DFT results

| Crystal | Space group | Theory | Result |
|---|---|---|---|
| AlGaMn4B4 | Cmmm | MACE-MPA-0 (machine-learned potential) | atomic volume 9.2 Å³/atom |
| Ni4SnSi3 | R3 | MACE-MPA-0 (machine-learned potential) | E_form -0.27 eV/atom |